Cs₂Au₂CdBi₂ (I4/mmm, No. 139) / r2SCAN / crystallographic density D_x 6.83 g/cm3 / signed distance to the hull of all other phases (positive above) 138 meV/atom / cohesive energy 2.24 eV atom⁻¹ / density of states at the Fermi level 0.04 per eV per atom
Ho2Mn2Fe2Si2BC (C2/m) / r2SCAN / crystallographic density D_x 7.52 g/cm3 / signed distance to the hull of all other phases (positive above) 84 meV/atom / density of states at the Fermi level 0.34 per eV per atom
Ni₅GeO₄(BO₃)₂ (Pnma, No. 62) / r2SCAN+U / crystallographic density D_x 5.46 g/cm3 / signed distance to the hull of all other phases (positive above) -25 meV/atom
Al2NbVTe6 (P-1) / r2SCAN+rVV10 / crystallographic density D_x 5.50 g/cm3 / signed distance to the hull of all other phases (positive above) 59 meV/atom / cohesive energy 3.92 eV atom⁻¹ / density of states at the Fermi level 0.30 per eV per atom
ScGaTe₂Se (P3̄, No. 147) / r2SCAN+rVV10 / crystallographic density D_x 5.21 g/cm3 / signed distance to the hull of all other phases (positive above) 56 meV/atom / cohesive energy 4.03 eV atom⁻¹
Ca₂CoFe₂N₃ (Cmm2, No. 35) / r2SCAN / crystallographic density D_x 3.99 g/cm3 / signed distance to the hull of all other phases (positive above) 178 meV/atom / cohesive energy 4.56 eV atom⁻¹ / density of states at the Fermi level 0.11 per eV per atom
Hf₃MoAs₆ (Pmc2₁, No. 26) / r2SCAN+rVV10 / crystallographic density D_x 9.76 g/cm3 / signed distance to the hull of all other phases (positive above) 54 meV/atom / cohesive energy 5.21 eV atom⁻¹ / density of states at the Fermi level 0.14 per eV per atom
Co₆Ni₄Pd₃Cu₁₁ (P4mm, No. 99) / r2SCAN / crystallographic density D_x 9.61 g/cm3 / signed distance to the hull of all other phases (positive above) 32 meV/atom / cohesive energy 4.28 eV atom⁻¹ / density of states at the Fermi level 0.51 per eV per atom